First-principles data

Formula, Symmetry, System, Theory, Remark, Result
monoclinic HfO2, P21/c, "H in an interstitial position adjacent to the Hf vacancy, net spin moment: 0 μB for charge +1, 1 μB for charge 0, metastable defect configuration for charge +1", HSE06 + one-dimensional multiphonon theory, "may be a broken-symmetry spin state; the host also self-traps holes; from an extrapolated curve; such values missed their lab check badly, and real capture can be far faster", "hole trapping cross-section at room temperature, direct multiphonon mechanism, trap charge 0 before capture 4.7e-16 cm²; hole trapping cross-section at 150 K, direct multiphonon mechanism, trap charge 0 before capture 4.3e-17 cm²; hole trapping cross-section at 450 K, direct multiphonon mechanism, trap charge 0 before capture 1.4e-15 cm²; direct multiphonon hole capture coefficient at room temperature for the defect in charge state 0 3.1e-09 cm³/s; activation energy of the hole capture cross section near 300 K for charge state 0 0.08 eV"
hydroxylated cubic bixbyite In2O3(111) with 3.4 bridging OH groups per nm², -, "reaction O-SnMe(NMe2)2* + H2O → O-SnMe(NMe2)(OH)* + HNMe2 (co-reactant's ligand exchange; following O-H* + SnMe(NMe2)3 → O-SnMe(NMe2)2* + HNMe2; the grafted Sn is bonded to one O of the surface), 1.78 nm² slab cell", r²SCAN+rVV10, this method missed its lab check on barriers; the barrier may be largely the molecule's release from another site, "Ea from the adsorbed state 0.52 eV; transition state energy with respect to the isolated reactants -0.40 eV; reverse barrier from the adsorbed products 0.45 eV; max(Ej − Ei) over all states i and later states j of the reaction path, including the desorbed state 0.56 eV"
baddeleyite (ZrO2), -, "Ga substitutional on Zr adjacent to a F substitutional on O, charge -1, spin 1/2, on the O site with 3 Zr at a mean 2.09 Å, about C1 symmetry, nucleus: O with 1 Ga at 2.04 Å and 3 Zr at 2.13 to 2.25 Å, 2.04 Å from the atom with the most spin", r²SCAN on HSE06 geometries, this charge is never the stable one; in a test radical the isotropic part was over 25% off the all-electron value, isotropic part of the ¹⁷O hyperfine tensor -47.2 MHz; A_dip(¹⁷O) (A∥ = A_iso + 2A_dip) -3.62 MHz
Ge4SeS3, P-1, "Mo in an interstitial position, ordered alloy", r²SCAN+rVV10 with HSE06 band edges, a lower state may be missing; less sure for a partly filled d or f shell, transition level (0/+2) above Ev 0.80 eV; transition level (0/+2) below Ec 0.81 eV; transition level (-2/0) above Ev 1.14 eV; transition level (-2/0) below Ec 0.48 eV
"TiN(111), with a full layer of NH in the places of the next N", -, "surface N atom (bonded to 3 Ti, and to Ti of the adsorbate; 0.1 Å above the adsorbate-free surface's top heavy atom) beside the adsorbed product of the step N-H* + TiF4 → N-TiF3* + HF, coverage 1.08 per nm²", r²SCAN+rVV10, an idealized termination; the product may have lower forms, bond length d(N-Ti) 2.07 Å; N–Ti(ads) bond length 1.81 Å
TiSi, Pnma, "P migration by the interstitial mechanism, in the fastest direction, along [010], under 1 bar of P2, as if the solution stayed dilute and no compound formed", r²SCAN + harmonic transition-state theory, not checked against measurements, log10 permeability in atoms/(m·s) at 100 °C -31.1; log10 permeability in atoms/(m·s) at 400 °C -9.6; log10 permeability in atoms/(m·s) at 800 °C 0.4
layered hexagonal (held flat) GaN with Mg on 8.33% of the cation sites and Ta on 4.17% of the cation sites, -, "stress-free, one quasi-random Ga42Mg4Ta2N48 cell", DFT-LDA, the same calculation in HSE06 missed its lab check, calculated energy band gap (counting any defect levels) 1.61 eV
(01-12) surface of InF3, -, "ligand transfer F* + Ga(NMe2)3 → NMe2* + GaF(NMe2)2, which hands NMe2 to a top In atom (originally bonded to 6 F), lateral cell area of 1.17 nm²", r²SCAN+rVV10, a structure isn't fully relaxed; its electronic state is in doubt; the product has a lower form, "r(N–In) for the newly formed bond, product 2.07 Å"
gas-phase abstraction Ti(N(CH3)2)2Cl2 + CH3 → Ti(CH3NCH2)(N(CH3)2)Cl2 + CH4, -, -, transition-state theory with Eckart tunneling on PW6B95-D3(BJ)//ωB97X-D3(BJ), not checked against measurements, log₁₀ of the second-order rate constant (cm³ molecule⁻¹ s⁻¹) in the infinite-pressure limit at 100 °C -16.0; log₁₀ of the second-order rate constant (cm³ molecule⁻¹ s⁻¹) in the infinite-pressure limit at 200 °C -15.5; log₁₀ of the second-order rate constant (cm³ molecule⁻¹ s⁻¹) in the infinite-pressure limit at 300 °C -15.1; log₁₀ of the second-order rate constant (cm³ molecule⁻¹ s⁻¹) in the infinite-pressure limit at 400 °C -14.9
Ge DB backed by three O atoms near the Ge(001)/GeO2 interface, -, "3.7 Å into the amorphous GeO2 from interface 2, total charge 0, reaction: Ge• + H2O → Ge-OH + H", LC-ωPBE, "one path at one site in one model; the released atom ends up bonded, not free; the reactants have a lower arrangement; not checked against measurements", "Ea,fwd 1.69 eV; ΔE_rxn 0.07 eV"
non-crystalline SiO2 with 4.1 surface OH per nm², -, "reaction O-H* + O-POCl2* → (O)2POCl* + HCl (later ligand exchange; following O-H* + POCl3 → O-POCl2* + HCl; the grafted P is bonded to one O of the surface), 1.45 nm² slab cell", transition-state theory on rev-vdW-DF2//r²SCAN+rVV10, r2SCAN+rVV10 missed its lab check on barriers; one patch of a glass that a learned potential made, log10 k (k in s⁻¹) at 100 °C -11.5; log10 k (k in s⁻¹) at 200 °C -6.6; log10 k (k in s⁻¹) at 300 °C -3.4; log10 k (k in s⁻¹) at 400 °C -1.2
dissociation of adsorbed SiFI2 into adsorbed SiI2 and F on the Si/Ti-terminated Ti5Si3(0001) surface, -, -, r²SCAN+rVV10//rev-vdW-DF2, "the same calculation in rev-vdW-DF2 missed its lab check; run without spin, with rev-vdW-DF2's change with spin added; the program warned about an electronic state; the saddle has no imaginary mode on a rigid slab; the barrier may be too low, as DFT didn't follow the whole path", barrier height from the adsorbed reactant to the transition state 0.83 eV
the aqueous cleavage of the Si-O bond of SiF3-OSi(OH)3 (a cluster model of SiO2) by water, -, "6 further explicit waters, in pure water, associative path", LC-ωPBE-D3(BJ)/SMD//B3LYP-D4, this method missed its lab check, "ΔGRC relative to isolated reactants (T = 25 °C) 8.1 kJ mol⁻¹; G(TS1) − G(separated reactants) for Si–O formation at 25 °C 14.8 kJ mol⁻¹; G(first intermediate, adduct) − G(separated reactants) at 25 °C -10.2 kJ mol⁻¹; free energy of intermediate 2 (an adduct) with respect to the isolated reactants at 25 °C -13.1 kJ mol⁻¹; free energy of the H-transfer transition state TS3 relative to the isolated reactants at 25 °C 17.4 kJ mol⁻¹; Gibbs free energy of the third intermediate (adduct) relative to the separated reactants at 25 °C 14.6 kJ mol⁻¹"
Mo monomer at an A step (square microfacet) on Pd(111), -, -, GGA-PBEsol, "the same calculation in r2SCAN+rVV10 missed its lab check on metal adatoms; the adatom is metastable, as it's lower once it enters or rearranges the surface; functionals disagree on its spin", "adsorption energy at the step foot, relative to the free atom (negative = bound) -6.186 eV"
perovskite BaZrO3 with 1 Zn for Zr and 2 La for Ba in 8 formula units, -, "lowest arrangement found, stress-free, space group P1, pseudocubic axes a ≤ b ≤ c", DFT-LDA, the same calculation in PBEsol on the r2SCAN+rVV10 structure missed its lab check, "clamped-ion permittivity ε∞,a 4.95; high-frequency dielectric constant along b 5.02; high-frequency dielectric constant along c 5.00"
amorphous Ga-Zn mixed oxide with a molar Ga-to-Zn ratio of 2:1, -, "Ga atom (bonded to 4 O at 1.83 to 1.89 Å) (the lower in coupling of 2 such), pristine structure from quench run 6", HSE06 on r²SCAN geometries, such values missed their lab check; a learned potential made the glass, ⁷¹Ga quadrupole coupling C_Q (eQV_zz/h) 9.9 MHz
hydroxylated α-Al2O3(0001) surface with 15.3 bridging OH groups per nm², -, "band of the antisymmetric Hf-O stretch of O bonded to two Al and Hf (mixed with the skeletal bend at Al bonded to six O; one mode per cell) at the reacting site before the step O-H* + (O)2HfCl2* → (O)3HfCl* + HCl (earlier: HfCl4 binds at O-H and loses Cl as HCl, then the grafted group loses Cl as HCl to another O-H), lateral cell size 1.4 nm²", r²SCAN+rVV10, "less sure, as it couples to atoms that were held", contribution of the assigned motion to the band 55 %
Zn4SeS3, P-43m, "W in an interstitial position, ordered alloy", HSE06 hybrid DFT, a lower state may be missing; this method missed its lab check, most positive stable charge 3 e; lower end of the stable charge-state range -1 e
AlN, -, "Li substitutional on Al adjacent to a Hf substitutional on Al, q = 0, S = 1/2, approximately C1 symmetry", r²SCAN on HSE06 geometries, -, summed spin population Σρ(Al) 0.00 electrons; summed spin population Σρ(Hf) 0.00 electrons; summed spin population Σρ(Li) 0.03 electrons; summed spin population Σρ(N) 0.97 electrons
bare Ni(111), -, "ordered monolayer of the thiol C10H5F17S (R-SH → RS* + ½ H2, R = 1H,1H,2H,2H-perfluorodecyl), 2.4 molecules per nm², 1 per cell", rev-vdW-DF2, this kind of calculation missed its lab check; such changes were mostly too negative, work function difference (coated minus uncoated) -0.34 eV
product complex for the gas-phase ligand-exchange reaction Pt(CH2CHCH2)2 + Si2H6 → PtH(CH2CHCH2) + CH2CHCH2SiH2SiH3, -, spin multiplicity 1, ωB97X-D3(BJ), -, "S_rel (298 K, 1 bar, separated reactants as zero) -145.4 J/(mol K); length of the shorter additional bond between the reactants (Pt-Si) 2.35 Å; Mayer BO (Pt-Si, shorter additional reactant–reactant bond) 0.76; length of the longer additional bond between the reactants (Pt-Si) 2.36 Å; MBO(Pt–Si) for the longer additional inter-reactant bond 0.78; r(C–Si) for the extra bond linking the two reactants 2.95 Å"
short-circuited NiAl/PbTiO3/NiAl (001) heterostructure with Ni-terminated NiAl and with PbTiO3 in the tetragonal P4mm phase, -, "16 cation planes thick, ending in TiO2 below and PbO above, CsCl-type NiAl strained to fit the film, abrupt single-domain model, polarized away from the top interface, planes counted from the interface that the polarization points away from", r²SCAN+rVV10, not checked against measurements, PDOS of cation plane 1 at the Fermi level 0.042 per eV per cation; PDOS of cation plane 2 at the Fermi level 0.017 per eV per cation; PDOS of cation plane 3 at the Fermi level 0.0010 per eV per cation; PDOS of cation plane 4 at the Fermi level 0.00063 per eV per cation; PDOS of cation plane 5 at the Fermi level 5.8e-05 per eV per cation; PDOS of cation plane 6 at the Fermi level 5.9e-05 per eV per cation
amorphous ZnSnO3, -, "reaction Sn-O + H2 → Sn-H + H-O of one molecule with one Sn-O bond, at one 2 Å bond picked as typical, with the attacked Sn bonded to 5 O, and the leaving O to 2 Sn and 1 Zn at angles of 126° and 132° to the bond", PBE0-D3(BJ) on r²SCAN+rVV10 geometries, a learned potential made the glass; reducing the cations instead may be far more favourable; the attacked bond doesn't fully break, calculated Γ-point band gap of the cell at the transition state 2.84 eV; calculated cell bandgap at the Γ point after the reaction 3.05 eV
"Sn silicate Sn-O scission by HF2⁻ (SnF3-OSi(OH)3 cluster, aqueous phase)", -, "pathway with the entering group first bound to the metal, at 1 M etchant with 3 more explicit waters", ωB97M-V/C-PCM//B3LYP-D4, "this method missed its lab check; the metal has fewer neighbors than in many solids, so may react far more easily than its film; the metal may hold too few waters; ωB97M-V's barriers on metals are below measured ones; forms with a further bridge, which can be much lower, were left out", "free energy of activation ΔG_act (25 °C, max. rise from reactants or any prior minimum) 58.1 kJ mol⁻¹; log10 of the Eyring rate constant per bond (s⁻¹) at 25 °C and 1 M etchant 2.6"
rutile SnO2, P42/mnm, "Co substitutional on Sn, charge -1, spin 2, about D2h symmetry, nucleus: O with 1 Co at 2.01 Å and 2 Sn at 2.05 Å, 2.01 Å from the atom with the most spin, mean of 2 alike", PBEsol on HSE06 geometries, -, isotropic part of the ¹⁷O hyperfine tensor -19.6 MHz; A_dip(¹⁷O) (A∥ = A_iso + 2A_dip) -2.32 MHz; ¹⁷O quadrupolar coupling constant CQ 5.84 MHz; integrated spin magnetization in the atom's Voronoi volume 0.143 electrons
ZnSe, F-43m, "iron on the zinc site at the undissociated screw dislocation, Burgers vector 1/2⟨110⟩, line along ⟨110⟩, lowest-energy core found, one defect per 16.0 Å of dislocation line", dielectric-dependent r²SCAN hybrid on r²SCAN geometries, the same calculation in r2SCAN missed its lab check in Si, "segregation energy to the dislocation for charge state 0, sign chosen so that positive means attraction 0.20 eV"
reaction Ni(CH2CHCH2)(Cp)* → Ni(CH2CHCH2)* + (Cp)* on Ni/Si-terminated NiSi(111) precovered with 5.2 Cl per nm², -, simulation cell of 1.16 nm² in the surface plane, r²SCAN+rVV10//rev-vdW-DF2, "the same calculation in rev-vdW-DF2 missed its lab check on clean surfaces' barriers; the saddle has no imaginary mode on a rigid slab; the layer rearranges into a higher form than its reference, and a lower one may exist; the search may have missed a lower arrangement of the layer; DFT didn't follow the whole path", barrier height from the adsorbed reactant to the transition state 0.56 eV; ETS relative to the gas-phase reactant -0.17 eV
amorphous Ga-Zn oxide (Ga:Zn = 1:2), -, "Ga atom (neighbours O at 1.81, 1.84, 1.84 and 1.89 Å; nearest metal Zn at 2.74 Å), defect-free, quenched sample 4", LAK ΔSCF on r²SCAN geometries, not checked against measurements; a learned potential made the glass, Ga 2p core-level shift (CLS) from the mean Ga binding energy in the pristine film -0.12 eV
bare InP(110), -, "C atom (in C2H5; bonded to 3 H and C) of the adsorbed product of the step ZnEt2 → ZnEt* + Et*, coverage 0.68 per nm²", r²SCAN+rVV10, the product may have lower forms, shortest C–H bond length 1.09 Å; longest C–H bond 1.10 Å; d(C–C) 1.52 Å; height h above the top non-H atom of the adsorbate-free slab 2.2 Å
"substrate-free Hf0.5Zr0.5O2 film 6 cation layers thick, cut parallel to the (001) plane of the monoclinic P21/c crystal", -, "2×1 cell with Hf and Zr in alternating planes, unpassivated surfaces, 2 Sc replacing Hf and 1 O vacancy per 53-Å² cell, dopants in the outer cation layer at the side with the lower vacuum level before doping", r²SCAN on r²SCAN+rVV10 geometries, the same calculation in r2SCAN+rVV10 missed its lab check, energy of segregation from the centre of the film (negative if favourable) -0.784 eV per Sc
intermediate in the insertion channel leading to Ti(SiHCl2)Cl3 in the gas-phase TiCl4 + SiHCl reaction, -, off-path singlet with both the original and the newly formed bonds, PBE0-D3(BJ)//ωB97X-D3(BJ), not checked against measurements, enthalpy at 298 K with respect to the infinitely separated reactants -87.2 kJ mol⁻¹
Ga vacancy near the interface of SiO2 on polar Al0.25Ga0.75N, -, "interface 2: N-polar Al0.25Ga0.75N(000-1) against SiO2, site 3.9 Å into Al0.25Ga0.75N with 4 N neighbours", HSE06 hybrid DFT, one site in one model; not converged with the cell's size; an unsure charge correction; this method missed its lab check, defect effective U parameter centered on charge state -1 0.19 eV; defect effective U parameter centered on charge state -2 0.54 eV